Relaxed structures from a DFT study of the reaction O-H* + (O)2Zr(C5H5)(NMe2)* → (O)3Zr(C5H5)* + HNMe2 (later ligand exchange; following O-H* + ZrCp(NMe2)3 → O-Zr(C5H5)(NMe2)2* + HNMe2 and then O-H* + O-Zr(C5H5)(NMe2)2* → (O)2Zr(C5H5)(NMe2)* + HNMe2; the grafted Zr is bonded to three O of the surface) on hydroxylated α-Al2O3(0001), with 15.3 bridging OH per nm²

They can include metastable forms, forms that only their symmetry keeps from distorting, and reference structures, such as a clean host or a free molecule. Many lattices were held, and may come from another functional. Learned potentials proposed many of the starting structures, and made any amorphous part.

A slab (49 Al, 7 C, 30 H, 1 N, 84 O and 1 Zr atoms), relaxed in r2SCAN+rVV10 with the first 35 atoms held:
172
Lattice="12.5758 0 0 -6.2879 10.891 0 0 0 25" pbc="T T F"
Al 0.001 0 6
Al 8.085 1.556 6
Al 3.594 3.112 6
Al -0.897 4.668 6
Al 7.187 6.224 6
Al 2.696 7.78 6
Al -1.796 9.335 6
O 11.002 0.59 6.137
O 1.299 1.069 6.137
O 3.871 1.453 6.137
O 6.511 2.146 6.137
O 9.383 2.625 6.137
O -0.621 3.009 6.137
O 2.019 3.702 6.137
O 4.892 4.181 6.137
O 7.464 4.565 6.137
O -2.472 5.258 6.137
O 0.401 5.737 6.137
O 2.972 6.121 6.137
O 5.612 6.814 6.137
O -4.091 7.293 6.137
O -1.519 7.677 6.137
O 1.121 8.369 6.137
O 3.994 8.848 6.137
O 6.565 9.233 6.137
O -3.37 9.925 6.137
O -0.498 10.404 6.137
O 2.074 10.788 6.137
Al 5.39 1.038 7.002
Al 0.899 2.594 7.002
Al 8.984 4.149 7.002
Al 4.492 5.705 7.002
Al 0.001 7.261 7.002
Al -4.49 8.817 7.002
Al 3.594 10.373 7.002
Al 2.696 0.518 7.277
Al 10.779 2.073 7.279
Al 6.29 3.631 7.278
Al 1.798 5.191 7.277
Al -2.695 6.743 7.278
Al 5.389 8.297 7.281
Al 0.899 9.855 7.279
O 4.27 0.071 8.274
O 6.788 0.564 8.273
O 9.602 0.933 8.276
O -0.214 1.621 8.279
O 2.294 2.116 8.279
O 5.104 2.489 8.278
O 7.873 3.178 8.28
O 10.384 3.672 8.28
O 0.618 4.043 8.274
O 3.376 4.736 8.28
O 5.891 5.224 8.275
O 8.703 5.597 8.28
O -1.115 6.289 8.272
O 1.398 6.782 8.28
O 4.208 7.152 8.28
O 6.974 7.841 8.28
O -3.093 8.337 8.275
O -0.286 8.71 8.275
O 2.479 9.402 8.28
O 4.991 9.891 8.274
O -4.775 10.265 8.277
Al 3.591 3.115 9.145
Al -0.889 4.67 9.13
Al -1.796 9.338 9.145
Al 6.287 10.885 9.145
Al 8.09 1.554 9.155
Al 7.191 6.217 9.152
Al 2.696 7.784 9.168
Al 5.387 1.047 9.604
Al 0.898 2.59 9.603
Al 8.981 4.144 9.61
Al 4.492 5.707 9.605
Al -0.005 7.265 9.605
Al -4.492 8.804 9.608
Al 3.59 10.364 9.61
O -0.697 10.31 10.434
O 8.363 0.131 10.452
O 11.188 0.466 10.464
O 1.108 0.955 10.463
O 3.856 1.686 10.464
O 6.698 2.04 10.461
O 9.206 2.522 10.473
O -0.62 3.218 10.459
O 2.193 3.601 10.471
O 4.707 4.074 10.455
O 7.467 4.785 10.462
O -2.288 5.154 10.47
O 0.198 5.63 10.457
O 2.972 6.351 10.464
O 5.802 6.69 10.462
O 8.306 7.182 10.475
O -1.525 7.882 10.462
O 1.302 8.259 10.463
O 3.804 8.733 10.462
O 6.558 9.438 10.456
O -3.187 9.805 10.459
Al 2.691 0.51 11.364
Al 10.791 2.051 11.41
Al 6.294 3.625 11.387
Al 1.817 5.242 11.377
Al -2.68 6.738 11.416
Al 5.374 8.268 11.387
Al 0.901 9.876 11.373
Al 8.07 1.574 11.731
Al 3.582 3.147 11.7
Al -0.954 4.658 11.663
Al 7.171 6.235 11.718
Al -1.806 9.364 11.707
Al 6.254 10.851 11.705
Al 2.645 7.778 11.773
H -0.037 8.02 12.471
O -0.257 8.96 12.538
O -4.758 10.425 12.543
O 4.049 0.005 12.602
O 6.91 0.456 12.567
H 4.815 0.609 12.639
O 9.61 1.093 12.574
O -0.416 1.461 12.643
O 2.377 2.052 12.603
O 5.099 2.653 12.565
O 7.663 3.095 12.629
O -1.986 3.512 12.614
O 0.641 4.356 12.582
O 3.163 4.642 12.612
O 6.047 5.102 12.606
O 8.711 5.764 12.576
O 4.212 7.294 12.556
O 6.762 7.751 12.625
O -2.893 8.204 12.623
H 7.509 8.374 12.638
O 2.289 9.345 12.595
O 5.128 9.741 12.597
H 3.053 9.947 12.617
H 0.443 1.903 12.677
H 8.415 3.713 12.66
H 3.883 5.292 12.688
O -1.277 6.141 12.729
O 1.527 6.659 12.659
H 1 3.511 12.882
H 7.158 0.11 13.428
H 2.749 1.757 13.442
H 6.446 4.814 13.432
H -2.46 7.949 13.444
H 5.486 9.472 13.447
H 9.764 1.388 13.473
H 5.265 2.916 13.471
H -1.518 3.383 13.46
H 8.861 6.037 13.482
H 4.372 7.488 13.48
H -4.562 10.587 13.466
Zr 0.194 5.997 14.07
H 1.381 8.878 14.526
H 1.73 3.485 14.832
H -1.262 8.829 14.858
N -0.276 4.104 15.03
H 0.599 2.176 15.245
C 0.838 8.216 15.186
C -0.565 8.147 15.324
C 0.825 3.246 15.408
H -2.259 4.503 15.594
H 10.845 2.843 15.891
C -1.402 3.898 15.909
C 1.399 7.183 15.976
H 2.454 6.958 16.069
C -0.873 7.074 16.195
H 1.096 3.356 16.476
H -1.862 6.767 16.509
C 0.344 6.484 16.606
H -1.191 4.138 16.97
H 0.447 5.631 17.262

A slab (49 Al, 7 C, 30 H, 1 N, 84 O and 1 Zr atoms), relaxed in r2SCAN+rVV10 with the first 35 atoms held:
172
Lattice="12.5758 0 0 -6.2879 10.891 0 0 0 25" pbc="T T F"
Al 0.001 0 6
Al 8.085 1.556 6
Al 3.594 3.112 6
Al -0.897 4.668 6
Al 7.187 6.224 6
Al 2.696 7.78 6
Al -1.796 9.335 6
O 11.002 0.59 6.137
O 1.299 1.069 6.137
O 3.871 1.453 6.137
O 6.511 2.146 6.137
O 9.383 2.625 6.137
O -0.621 3.009 6.137
O 2.019 3.702 6.137
O 4.892 4.181 6.137
O 7.464 4.565 6.137
O -2.472 5.258 6.137
O 0.401 5.737 6.137
O 2.972 6.121 6.137
O 5.612 6.814 6.137
O -4.091 7.293 6.137
O -1.519 7.677 6.137
O 1.121 8.369 6.137
O 3.994 8.848 6.137
O 6.565 9.233 6.137
O -3.37 9.925 6.137
O -0.498 10.404 6.137
O 2.074 10.788 6.137
Al 5.39 1.038 7.002
Al 0.899 2.594 7.002
Al 8.984 4.149 7.002
Al 4.492 5.705 7.002
Al 0.001 7.261 7.002
Al -4.49 8.817 7.002
Al 3.594 10.373 7.002
Al 2.694 0.518 7.28
Al 10.779 2.073 7.279
Al 6.291 3.63 7.277
Al 1.797 5.188 7.276
Al -2.695 6.743 7.278
Al 5.391 8.299 7.28
Al 0.899 9.855 7.279
O 4.276 0.069 8.278
O 6.787 0.557 8.275
O 9.597 0.929 8.277
O -0.217 1.624 8.279
O 2.294 2.119 8.278
O 5.109 2.489 8.277
O 7.869 3.176 8.278
O 10.378 3.667 8.275
O 0.612 4.046 8.278
O 3.382 4.732 8.273
O 5.893 5.226 8.278
O 8.701 5.598 8.275
O -1.116 6.29 8.277
O 1.399 6.782 8.281
O 4.213 7.155 8.275
O 6.971 7.847 8.278
O -3.094 8.341 8.275
O -0.284 8.712 8.278
O 2.479 9.399 8.281
O 4.991 9.893 8.279
O -4.775 10.268 8.276
Al 3.597 3.11 9.138
Al -0.909 4.662 9.147
Al 0.002 0 9.153
Al 8.086 1.549 9.15
Al 7.196 6.227 9.15
Al 2.703 7.782 9.159
Al -1.801 9.339 9.151
Al 5.386 1.034 9.611
Al 0.894 2.589 9.611
Al 8.977 4.144 9.608
Al 4.511 5.704 9.593
Al -0.011 7.274 9.597
Al -4.492 8.825 9.612
Al 3.591 10.365 9.613
O 3.857 1.679 10.449
O 0.194 5.631 10.449
O 2.994 6.336 10.436
O 8.359 0.11 10.464
O 11.184 0.475 10.464
O 1.107 0.961 10.46
O 6.7 2.028 10.459
O 9.195 2.512 10.46
O -0.621 3.233 10.467
O 2.201 3.626 10.454
O 4.702 4.078 10.471
O 7.461 4.787 10.46
O -2.291 5.138 10.459
O 5.802 6.7 10.463
O 8.296 7.186 10.456
O -1.527 7.904 10.453
O 1.305 8.238 10.475
O 3.801 8.734 10.472
O 6.564 9.457 10.466
O -3.19 9.822 10.467
O -0.68 10.294 10.462
Al 1.779 5.227 11.254
Al 2.687 0.529 11.436
Al 10.775 2.069 11.384
Al 6.301 3.623 11.387
Al -2.701 6.74 11.373
Al 5.391 8.297 11.384
Al 0.904 9.836 11.388
Al 12.552 0.021 11.721
Al 8.061 1.562 11.719
Al 3.592 3.099 11.695
Al -0.921 4.677 11.729
Al 7.163 6.242 11.72
Al -1.822 9.36 11.712
Al 2.66 7.748 11.76
O 2.433 2.035 12.542
O 5.137 2.635 12.527
O 6.947 0.422 12.612
O 9.604 1.091 12.563
O -0.431 1.548 12.62
H 0.327 2.16 12.622
O 7.669 3.089 12.622
O 10.518 3.552 12.607
H 8.433 3.693 12.647
O 6.042 5.103 12.608
H 3.961 5.294 12.626
O 8.705 5.766 12.559
O -1.331 6.227 12.589
O 1.652 6.535 12.609
H -0.597 6.868 12.59
O 4.241 7.302 12.56
O 6.768 7.766 12.621
O -2.962 8.228 12.582
H 7.526 8.378 12.648
O -0.282 8.858 12.57
O 2.268 9.288 12.639
O 5.14 9.774 12.61
O -4.782 10.457 12.596
O -2.221 10.864 12.624
H 4.791 0.62 12.672
O 0.55 4.254 12.713
O 3.238 4.631 12.681
H 3.034 9.89 12.658
H 7.354 0.145 13.438
H -1.639 3.268 13.425
H 6.44 4.801 13.429
H -2.616 7.977 13.442
H 5.562 9.494 13.428
H 9.772 1.353 13.469
H 2.409 2.318 13.508
H 5.284 2.785 13.461
H 8.874 6.023 13.466
H 4.4 7.567 13.468
H -0.158 9.177 13.467
H -4.604 10.806 13.472
Zr 1.58 5.126 14.101
H 1.597 8.24 14.783
N 2.362 3.234 14.933
H -0.806 7.036 14.859
H 4.371 3.819 15.037
H 0.408 2.504 15.195
H 4.095 2.097 15.406
C 0.078 6.732 15.402
C 1.335 7.373 15.376
C 3.678 3.116 15.517
H 1.673 1.34 15.589
C 1.405 2.412 15.644
C 0.191 5.57 16.209
C 2.227 6.611 16.17
H 3.272 6.833 16.348
H -0.605 4.872 16.437
H 3.689 3.344 16.599
H 1.321 2.657 16.719
C 1.518 5.505 16.69
H 1.925 4.735 17.33

A slab (49 Al, 7 C, 30 H, 1 N, 84 O and 1 Zr atoms), relaxed in r2SCAN+rVV10 with the first 35 atoms held:
172
Lattice="12.5758 0 0 -6.2879 10.891 0 0 0 25" pbc="T T F"
Al 0.001 0 6
Al 8.085 1.556 6
Al 3.594 3.112 6
Al -0.897 4.668 6
Al 7.187 6.224 6
Al 2.696 7.78 6
Al -1.796 9.335 6
O 11.002 0.59 6.137
O 1.299 1.069 6.137
O 3.871 1.453 6.137
O 6.511 2.146 6.137
O 9.383 2.625 6.137
O -0.621 3.009 6.137
O 2.019 3.702 6.137
O 4.892 4.181 6.137
O 7.464 4.565 6.137
O -2.472 5.258 6.137
O 0.401 5.737 6.137
O 2.972 6.121 6.137
O 5.612 6.814 6.137
O -4.091 7.293 6.137
O -1.519 7.677 6.137
O 1.121 8.369 6.137
O 3.994 8.848 6.137
O 6.565 9.233 6.137
O -3.37 9.925 6.137
O -0.498 10.404 6.137
O 2.074 10.788 6.137
Al 5.39 1.038 7.002
Al 0.899 2.594 7.002
Al 8.984 4.149 7.002
Al 4.492 5.705 7.002
Al 0.001 7.261 7.002
Al -4.49 8.817 7.002
Al 3.594 10.373 7.002
Al 2.696 0.517 7.277
Al 10.779 2.073 7.279
Al 6.29 3.631 7.278
Al 1.798 5.192 7.278
Al -2.693 6.743 7.279
Al 5.389 8.297 7.28
Al 0.898 9.854 7.28
O 4.27 0.07 8.275
O 6.787 0.562 8.272
O 9.6 0.932 8.277
O -0.215 1.622 8.279
O 2.294 2.116 8.279
O 5.104 2.487 8.276
O 7.872 3.177 8.278
O 10.385 3.673 8.282
O 0.617 4.044 8.278
O 3.376 4.736 8.278
O 5.892 5.226 8.274
O 8.705 5.597 8.28
O -1.114 6.288 8.275
O 1.398 6.781 8.279
O 4.208 7.154 8.28
O 6.974 7.842 8.281
O -3.095 8.338 8.273
O -0.284 8.71 8.277
O 2.48 9.403 8.278
O 4.991 9.892 8.273
O -4.776 10.267 8.277
Al 3.594 3.115 9.14
Al -0.89 4.675 9.137
Al -1.796 9.334 9.149
Al 6.287 10.884 9.142
Al 8.085 1.551 9.152
Al 7.193 6.218 9.151
Al 2.692 7.783 9.161
Al 5.387 1.04 9.605
Al 0.897 2.593 9.6
Al 8.984 4.146 9.607
Al 4.494 5.71 9.603
Al -0.003 7.273 9.625
Al -4.49 8.804 9.607
Al 3.582 10.364 9.609
O 4.712 4.073 10.447
O -0.699 10.305 10.439
O 8.356 0.125 10.456
O 11.187 0.464 10.46
O 1.103 0.962 10.466
O 3.855 1.686 10.464
O 6.695 2.038 10.459
O 9.203 2.516 10.463
O -0.622 3.219 10.462
O 2.193 3.6 10.468
O 7.47 4.785 10.46
O -2.28 5.15 10.477
O 0.206 5.636 10.475
O 2.974 6.354 10.46
O 5.806 6.692 10.46
O 8.308 7.18 10.473
O -1.536 7.882 10.455
O 1.315 8.262 10.459
O 3.81 8.739 10.463
O 6.562 9.444 10.456
O -3.191 9.81 10.458
Al 2.687 0.513 11.36
Al 10.782 2.046 11.381
Al 6.295 3.626 11.381
Al 1.824 5.236 11.373
Al -2.671 6.736 11.417
Al 5.385 8.275 11.382
Al 0.887 9.861 11.401
Al 8.068 1.573 11.724
Al 3.589 3.146 11.693
Al -0.942 4.653 11.684
Al 7.175 6.237 11.716
Al -1.813 9.365 11.713
Al 6.252 10.86 11.707
Al 2.664 7.805 11.752
O 4.227 7.304 12.544
O -0.282 8.972 12.501
O -4.764 10.44 12.547
O 4.027 0.017 12.606
O 6.924 0.476 12.586
H 4.806 0.602 12.643
O 9.614 1.082 12.556
O -0.424 1.485 12.639
H 0.43 1.94 12.632
O 2.375 2.073 12.616
O 5.103 2.656 12.561
O 7.668 3.1 12.621
O 10.542 3.509 12.585
H 8.417 3.723 12.635
O 0.633 4.348 12.594
O 3.177 4.65 12.585
O 6.051 5.104 12.603
O 8.714 5.762 12.573
O 6.772 7.756 12.623
O -2.912 8.203 12.609
H 7.527 8.368 12.631
O 2.281 9.342 12.615
O 5.137 9.747 12.606
H 3.032 9.961 12.632
H 3.892 5.305 12.662
O 1.602 6.681 12.689
O -1.275 6.099 12.77
H 1.081 3.542 12.885
H 7.207 0.132 13.437
H 2.769 1.753 13.436
H 6.454 4.811 13.425
H 5.522 9.455 13.437
H 9.773 1.316 13.471
H 5.271 2.92 13.466
H -1.69 3.283 13.452
H 8.869 6.026 13.48
H 4.384 7.49 13.47
H -2.523 7.989 13.461
H -0.169 8.74 13.467
H -4.566 10.611 13.468
Zr 0.265 6.194 14.024
H -0.206 3.027 14.852
H 2.326 3.923 14.88
N -0.117 8.101 14.953
H 1.879 8.736 15.019
H -2.133 7.592 15.32
H -1.804 9.342 15.314
C 0.145 3.914 15.366
C 1.489 4.354 15.412
H 0.715 9.957 15.541
C -1.39 8.357 15.592
C 0.941 8.876 15.565
C -0.638 4.805 16.139
C 1.538 5.509 16.223
H -1.704 4.732 16.311
H 2.424 6.088 16.45
H 1.095 8.608 16.625
C 0.228 5.782 16.674
H -1.32 8.329 16.692
H -0.063 6.607 17.307

A slab (49 Al, 7 C, 30 H, 1 N, 84 O and 1 Zr atoms), relaxed in r2SCAN+rVV10 with the first 35 atoms held:
172
Lattice="12.5758 0 0 -6.2879 10.891 0 0 0 25" pbc="T T F"
Al 0.001 0 6
Al 8.085 1.556 6
Al 3.594 3.112 6
Al -0.897 4.668 6
Al 7.187 6.224 6
Al 2.696 7.78 6
Al -1.796 9.335 6
O 11.002 0.59 6.137
O 1.299 1.069 6.137
O 3.871 1.453 6.137
O 6.511 2.146 6.137
O 9.383 2.625 6.137
O -0.621 3.009 6.137
O 2.019 3.702 6.137
O 4.892 4.181 6.137
O 7.464 4.565 6.137
O -2.472 5.258 6.137
O 0.401 5.737 6.137
O 2.972 6.121 6.137
O 5.612 6.814 6.137
O -4.091 7.293 6.137
O -1.519 7.677 6.137
O 1.121 8.369 6.137
O 3.994 8.848 6.137
O 6.565 9.233 6.137
O -3.37 9.925 6.137
O -0.498 10.404 6.137
O 2.074 10.788 6.137
Al 5.39 1.038 7.002
Al 0.899 2.594 7.002
Al 8.984 4.149 7.002
Al 4.492 5.705 7.002
Al 0.001 7.261 7.002
Al -4.49 8.817 7.002
Al 3.594 10.373 7.002
Al 2.696 0.517 7.277
Al 10.779 2.074 7.279
Al 6.29 3.631 7.278
Al 1.798 5.192 7.277
Al -2.693 6.743 7.279
Al 5.39 8.297 7.28
Al 0.898 9.854 7.28
O 4.27 0.07 8.275
O 6.787 0.562 8.272
O 9.6 0.932 8.277
O -0.215 1.622 8.279
O 2.294 2.116 8.279
O 5.104 2.488 8.276
O 7.873 3.177 8.278
O 10.385 3.673 8.282
O 0.617 4.044 8.279
O 3.376 4.736 8.278
O 5.892 5.226 8.274
O 8.706 5.597 8.28
O -1.113 6.288 8.276
O 1.397 6.78 8.279
O 4.209 7.154 8.279
O 6.974 7.842 8.281
O -3.095 8.338 8.273
O -0.284 8.71 8.276
O 2.481 9.403 8.277
O 4.991 9.892 8.273
O -4.775 10.267 8.277
Al 3.594 3.116 9.139
Al -0.889 4.675 9.139
Al -1.796 9.335 9.148
Al 6.287 10.884 9.143
Al 8.086 1.551 9.152
Al 7.193 6.218 9.151
Al 2.692 7.783 9.16
Al 5.387 1.04 9.604
Al 0.897 2.594 9.6
Al 8.985 4.147 9.608
Al 4.495 5.71 9.602
Al -0.003 7.273 9.624
Al -4.489 8.804 9.608
Al 3.583 10.365 9.609
O 4.713 4.073 10.446
O -0.699 10.305 10.438
O 8.357 0.125 10.456
O 11.188 0.464 10.461
O 1.104 0.962 10.466
O 3.855 1.686 10.463
O 6.695 2.038 10.459
O 9.203 2.517 10.463
O -0.621 3.22 10.463
O 2.193 3.6 10.468
O 7.47 4.785 10.459
O -2.279 5.15 10.479
O 0.206 5.637 10.476
O 2.975 6.355 10.458
O 5.806 6.692 10.46
O 8.308 7.18 10.473
O -1.536 7.883 10.455
O 1.316 8.263 10.458
O 3.811 8.739 10.463
O 6.562 9.444 10.457
O -3.191 9.81 10.457
Al 2.687 0.513 11.359
Al 10.783 2.047 11.38
Al 6.296 3.626 11.381
Al 1.825 5.237 11.373
Al -2.67 6.736 11.417
Al 5.386 8.275 11.383
Al 0.887 9.861 11.4
Al 8.068 1.573 11.723
Al 3.589 3.146 11.691
Al -0.939 4.654 11.688
Al 7.176 6.237 11.716
Al -1.813 9.364 11.711
Al 6.252 10.861 11.708
Al 2.667 7.806 11.75
O 4.228 7.305 12.544
O -0.282 8.97 12.5
O -4.764 10.441 12.547
O 4.027 0.017 12.605
O 6.924 0.475 12.586
H 4.806 0.602 12.643
O 9.614 1.082 12.555
O -0.423 1.486 12.639
H 0.431 1.941 12.631
O 2.376 2.074 12.615
O 5.104 2.655 12.56
O 7.669 3.1 12.621
O 10.545 3.509 12.589
H 8.417 3.722 12.634
O 0.635 4.353 12.598
O 3.18 4.651 12.581
O 6.052 5.104 12.603
O 8.716 5.761 12.571
O 6.772 7.756 12.623
O -2.914 8.205 12.606
H 7.528 8.368 12.63
O 2.281 9.342 12.615
O 5.137 9.748 12.606
H 3.031 9.961 12.633
H 3.896 5.306 12.657
O 1.605 6.684 12.687
O -1.273 6.102 12.773
H 1.083 3.546 12.89
H 7.209 0.131 13.437
H 2.767 1.756 13.437
H 6.454 4.811 13.426
H 5.519 9.457 13.438
H 9.771 1.318 13.47
H 5.272 2.918 13.465
H -1.679 3.274 13.451
H 8.877 6.012 13.481
H 4.382 7.486 13.471
H -2.539 7.996 13.465
H -0.173 8.753 13.47
H -4.565 10.61 13.468
Zr 0.269 6.214 14.026
H -0.134 3.054 14.873
H 2.385 3.99 14.864
N -0.125 8.121 14.96
H 1.867 8.769 15.044
H -2.14 7.596 15.317
H -1.822 9.349 15.319
C 0.211 3.949 15.379
C 1.549 4.408 15.408
H 0.69 9.989 15.539
C -1.402 8.365 15.594
C 0.922 8.909 15.575
C -0.574 4.828 16.162
C 1.591 5.565 16.218
H -1.638 4.743 16.347
H 2.47 6.158 16.436
H 1.066 8.652 16.641
C 0.283 5.818 16.686
H -1.336 8.333 16.695
H -0.013 6.641 17.32

A slab (49 Al, 7 C, 30 H, 1 N, 84 O and 1 Zr atoms), relaxed in r2SCAN+rVV10 with the first 35 atoms held:
172
Lattice="12.5758 0 0 -6.2879 10.891 0 0 0 25" pbc="T T F"
Al 0.001 0 6
Al 8.085 1.556 6
Al 3.594 3.112 6
Al -0.897 4.668 6
Al 7.187 6.224 6
Al 2.696 7.78 6
Al -1.796 9.335 6
O 11.002 0.59 6.137
O 1.299 1.069 6.137
O 3.871 1.453 6.137
O 6.511 2.146 6.137
O 9.383 2.625 6.137
O -0.621 3.009 6.137
O 2.019 3.702 6.137
O 4.892 4.181 6.137
O 7.464 4.565 6.137
O -2.472 5.258 6.137
O 0.401 5.737 6.137
O 2.972 6.121 6.137
O 5.612 6.814 6.137
O -4.091 7.293 6.137
O -1.519 7.677 6.137
O 1.121 8.369 6.137
O 3.994 8.848 6.137
O 6.565 9.233 6.137
O -3.37 9.925 6.137
O -0.498 10.404 6.137
O 2.074 10.788 6.137
Al 5.39 1.038 7.002
Al 0.899 2.594 7.002
Al 8.984 4.149 7.002
Al 4.492 5.705 7.002
Al 0.001 7.261 7.002
Al -4.49 8.817 7.002
Al 3.594 10.373 7.002
Al 2.697 0.518 7.279
Al 10.78 2.074 7.281
Al 6.289 3.63 7.279
Al 1.798 5.188 7.278
Al -2.693 6.744 7.277
Al 5.389 8.299 7.276
Al 0.897 9.854 7.279
O 4.276 0.069 8.28
O 6.786 0.559 8.279
O 9.599 0.934 8.28
O -0.215 1.622 8.279
O 2.295 2.115 8.28
O 5.106 2.487 8.277
O 7.873 3.178 8.282
O 10.384 3.674 8.288
O 0.616 4.042 8.278
O 3.378 4.734 8.276
O 5.892 5.224 8.272
O 8.706 5.596 8.281
O -1.116 6.287 8.279
O 1.395 6.779 8.276
O 4.208 7.154 8.273
O 6.97 7.846 8.272
O -3.092 8.337 8.275
O -0.287 8.712 8.271
O 2.482 9.404 8.272
O 4.99 9.894 8.274
O -4.776 10.268 8.276
Al 3.594 3.115 9.148
Al -0.89 4.672 9.147
Al 7.186 6.221 9.136
Al 2.694 7.782 9.144
Al 6.284 10.889 9.145
Al 8.085 1.553 9.155
Al -1.794 9.335 9.158
Al 5.386 1.038 9.61
Al 0.906 2.595 9.606
Al 8.99 4.148 9.615
Al 4.484 5.705 9.604
Al 0.009 7.261 9.612
Al -4.492 8.821 9.599
Al 3.583 10.367 9.608
O 2.966 6.349 10.446
O 8.291 7.179 10.435
O 1.306 8.288 10.43
O -3.181 9.812 10.447
O 8.358 0.125 10.462
O 11.183 0.463 10.466
O 1.104 0.959 10.467
O 3.861 1.685 10.464
O 6.696 2.035 10.465
O 9.203 2.52 10.474
O -0.622 3.208 10.46
O 2.198 3.601 10.474
O 4.716 4.074 10.451
O 7.474 4.782 10.466
O -2.28 5.148 10.511
O 0.197 5.62 10.468
O 5.802 6.689 10.452
O -1.504 7.886 10.46
O 3.811 8.737 10.456
O 6.559 9.445 10.454
O -0.696 10.296 10.467
Al -2.711 6.778 11.34
Al 2.693 0.51 11.362
Al 10.779 2.051 11.385
Al 6.293 3.622 11.389
Al 1.799 5.24 11.445
Al 5.39 8.272 11.38
Al 0.88 9.857 11.391
Al 8.065 1.568 11.728
Al 3.581 3.155 11.7
Al -0.851 4.624 11.702
Al 7.173 6.224 11.695
Al 2.675 7.784 11.698
Al -1.809 9.35 11.75
Al 6.253 10.861 11.713
O 1.488 6.72 12.532
O 4.22 7.298 12.532
O -4.761 10.439 12.541
O 4.037 0.013 12.607
O 6.917 0.454 12.577
H 4.804 0.613 12.639
O 9.608 1.092 12.57
O -0.438 1.48 12.642
O 2.391 2.058 12.61
O 5.101 2.658 12.566
O 7.663 3.09 12.632
O -1.991 3.537 12.638
O 0.661 4.297 12.641
O 3.195 4.67 12.6
O 6.058 5.104 12.605
H 3.929 5.306 12.635
O 8.722 5.809 12.615
O 6.786 7.748 12.606
O -2.918 8.184 12.555
H 7.55 8.355 12.603
O 2.259 9.308 12.6
O 5.138 9.737 12.609
H 0.403 1.955 12.657
H 8.413 3.706 12.682
O -1.209 6.13 12.739
O -0.275 8.954 12.662
H 3.007 9.929 12.667
H 1.132 3.483 12.855
H 7.153 0.132 13.449
H 2.772 1.755 13.441
H -1.542 3.208 13.424
H 6.457 4.827 13.434
H -1.868 5.825 13.378
H 8.679 6.338 13.419
H 5.53 9.444 13.436
H 9.759 1.354 13.479
H 5.252 2.942 13.469
H 4.376 7.453 13.463
H -2.526 7.946 13.495
H -4.533 10.551 13.464
Zr 0.245 7.505 13.877
H 2.877 5.882 14.751
N -1.834 7.664 14.834
H 3.087 8.576 14.839
H -1.553 9.747 14.932
H -2.35 5.628 15.145
C 2.246 6.563 15.307
C 2.337 7.968 15.324
H -3.156 9.206 15.432
H -3.642 6.787 15.529
C -2.081 8.949 15.465
C -2.545 6.632 15.552
C 1.088 6.194 16.029
C 1.23 8.476 16.058
H 0.734 5.182 16.184
H 1.034 9.517 16.285
C 0.481 7.371 16.515
H -1.78 8.978 16.526
H -2.273 6.581 16.621
H -0.41 7.419 17.123
